Calculated properties

compound  symmetry  functional  D(E) averaged from about 0.2 eV below to about 0.2 eV above EF [states/eV per atom]  isotropic shear modulus μ (Hill approximation) [GPa]  Hill Young's modulus EH [GPa]  C11 [GPa]  C12 [GPa]  C44 [GPa]
Sc6Sn2C  Fm-3m  PBEsol  1.014  50.49  125.7  130.3  57.73  62.98